r2SCAN+rVV10 predicts that P63/mmc Ti(10-10) on P-3m1 BaMg2Sb2(10-11) (remark: this method failed a lab check: work of separation) has a work of separation of 1.59 J/m². r2SCAN+rVV10 predicts that the cuprite Cu₂O (110)/monoclinic SrSiO₃ (100) interface has a work of separation of 1.09 J/m², a shortest distance across of 1.79 Å and an interface dipole of 2.33 eV. r2SCAN+rVV10 gives the cubic SrF₂ (110)/tetragonal Cu₂CdSnS₄ (001) interface, fit 2 a work of separation of 0.447 J/m², a shortest distance across of 2.09 Å and an interface dipole of -1.35 eV. r2SCAN+rVV10 predicts that the orthorhombic BeSiN₂ (100)/orthorhombic LaGaO₃ (110) interface has a work of separation of 2.63 J/m², a shortest distance across of 1.64 Å and an interface dipole of 2.12 eV. r2SCAN+rVV10 predicts that the rhombohedral InSe (0001)/rhombohedral KLuS₂ (0001) interface has a work of separation of 0.254 J/m², a shortest distance across of 3.47 Å and an interface dipole of 2.16 eV. r2SCAN+rVV10 predicts that the hexagonal WB₂ (0001)/cubic GaP (110) interface (remark: this method failed a lab check: work of separation) has a work of separation of 3.48 J/m². r2SCAN+rVV10 gives the body-centered cubic Mo (100)/hexagonal CrSb (101̄0) interface a work of separation of 3.20 J/m², a shortest distance across of 2.63 Å and a contact potential of -1.07 eV. r2SCAN+rVV10 gives the D0a Cu₃Al (100)/tetragonal AlGaAs₂ (100) [zincblende (110)] interface (remark: this method failed a lab check: work of separation) a work of separation of 1.52 J/m². r2SCAN+rVV10 predicts that the fcc Cu (111)/rhombohedral Ba₃As₂O₈ (0001) interface (remark: this method failed a lab check: work of separation) has a work of separation of 0.415 J/m². r2SCAN+rVV10 predicts that the cubic SrF₂ (110)/cubic Mg₂Sn (110) interface, fit 2 has a work of separation of 0.760 J/m², a shortest distance across of 1.90 Å and an interface dipole of -2.38 eV. r2SCAN+rVV10 gives the monoclinic MoO₂ (101̄)/rhombohedral LaAlO₃ (0001) interface (remark: this method failed a lab check: work of separation) a work of separation of 2.67 J/m². r2SCAN+rVV10 predicts that the B2 TbZn (110)/hexagonal AlN (112̄0) interface (remark: this method failed a lab check: work of separation) has a work of separation of 1.83 J/m². r2SCAN+rVV10 predicts that the cubic LiBr (100)/tetragonal SrTiN₂ (001) interface, fit 2 has a work of separation of 0.393 J/m², a shortest distance across of 1.98 Å and an interface dipole of 0.842 eV. r2SCAN+rVV10 predicts that the rhombohedral Sb₂Te₂Se (0001)/rhombohedral RbSmSe₂ (0001) interface has a work of separation of 0.273 J/m², a shortest distance across of 3.79 Å and an interface dipole of 2.37 eV. r2SCAN+rVV10 gives the orthorhombic MoGe₂ (001)/face-centered cubic Rh (111) interface a work of separation of 4.26 J/m², a shortest distance across of 2.38 Å and a contact potential of -0.930 eV. r2SCAN+rVV10 predicts that the cubic SrSe (100)/cubic PbTe (100) interface, fit 2 has a work of separation of 0.405 J/m², a shortest distance across of 3.06 Å and an interface dipole of -0.575 eV. r2SCAN+rVV10 gives the orthorhombic CuTe (001)/monoclinic HfO₂ (111) interface (remark: this method failed a lab check: work of separation) a work of separation of 0.441 J/m². r2SCAN+rVV10 gives the cubic SnF₃ (111)/4H SiC (0001)A interface a work of separation of 3.57 J/m², a shortest distance across of 1.59 Å and an interface dipole of 2.92 eV. r2SCAN+rVV10 gives the cubic BaTe (100)/B1 HoN (100) interface a work of separation of 0.495 J/m², a shortest distance across of 3.32 Å and an interface dipole of 0.216 eV. r2SCAN+rVV10 predicts that R-3m NaYS2(0001) on R-3m RbLuSe2(0001) has a work of separation of 1.07 J/m², a shortest distance across of 3.18 Å and an interface dipole of 1.58 eV. r2SCAN+rVV10 gives the orthorhombic V₂MoO₈ (010)/cubic InP (111)B interface a work of separation of 0.677 J/m², a shortest distance across of 2.20 Å and an interface dipole of 0.769 eV. r2SCAN+rVV10 predicts that the Mn5Si3-type Ti₅Si₃ (101̄0)/half-Heusler NbFeSb (110) interface (remark: this method failed a lab check: work of separation) has a work of separation of 3.95 J/m². r2SCAN+rVV10 gives the hexagonal Sr (101̄1)/tetragonal Nb₃Si₂ (100) interface, fit 3 a work of separation of 1.77 J/m², a shortest distance across of 3.02 Å and a contact potential of -0.818 eV. r2SCAN+rVV10 predicts that the cubic SrMg (110)/rhombohedral Al₂O₃ (0001) interface (remark: this method failed a lab check: work of separation) has a work of separation of 1.78 J/m². r2SCAN+rVV10 gives the orthorhombic PtGe₂ (110)/cubic TiPtGe (110) interface (remark: this method failed a lab check: work of separation) a work of separation of 2.32 J/m². r2SCAN+rVV10 gives the trigonal CaSb₂O₆ (101̄2)/tetragonal ZnP₂ (001) interface a work of separation of 1.33 J/m², a shortest distance across of 1.61 Å and an interface dipole of 0.525 eV. r2SCAN+rVV10 predicts that the orthorhombic BaZnF₄ (010)/tetragonal CuInSe₂ (110) interface has a work of separation of 0.548 J/m², a shortest distance across of 2.25 Å and an interface dipole of -0.757 eV. r2SCAN+rVV10 predicts that the hexagonal La (0001)/tetragonal Mo₅Si₃ (110) interface has a work of separation of 3.07 J/m², a shortest distance across of 2.83 Å and a contact potential of -1.17 eV. r2SCAN+rVV10 predicts that the rhombohedral CaCN₂ (011̄2)/rhombohedral Ca₂AsI (101̄4) interface has a work of separation of 0.495 J/m², a shortest distance across of 2.44 Å and an interface dipole of -0.628 eV. r2SCAN+rVV10 predicts that I4/mmm MoSi2(001) on Fd-3m MgAl2O4(110) (remark: this method failed a lab check: work of separation) has a work of separation of 1.51 J/m². r2SCAN+rVV10 gives the rutile-type IrO₂ (100)/orthorhombic perovskite YScO₃ (100) interface (remark: this method failed a lab check: work of separation) a work of separation of 3.01 J/m². r2SCAN+rVV10 predicts that Cu(111) on LiTaO3(10−10) (lithium niobate structure) (remark: this method failed a lab check: a work of adhesion's change between two substrates) has a work of separation of 1.01 J/m², a work of adhesion (at most twice the metal's surface energy) of 1.01 J/m² and a contact angle of 117 degrees.